Simulation summary

orthorhombic Y2MgCu intermetallic (Cmcm, orthorhombic); r2SCAN; real part of the dielectric function at 633 nm: -2.8; imaginary part of the dielectric function at 633 nm: 16